Calculated properties

At the GAM level, a neutral Se vacancy (site 1 of 5) in Hf4TiSe10 [P-3m1] (45-atom cell) shows a theoretical energy of the lowest unoccupied state relative to the highest occupied state of 0.000 eV.
According to PET-MAD-S 1.6 (machine-learned potential), a sheet of Zr3TaSe8 [C2/m] (1 layer) (remark: doubtful: it includes the strain energy of another functional's geometry) has a ΔE_f of -1.4 eV atom⁻¹.
According to r²SCAN, neutral Ta on the Mo site in C3Mo2Ta2 [#2] (vs. pure elements, 28 atoms/cell) has a formation energy E_f of -1.0 eV.
At the HSE level, neutral H at an interstitial site in Ge3HfPRh6 [#187] (33-site supercell) shows an average DOS within approximately ±0.4 eV of the Fermi level of 0.319 states/eV per atom.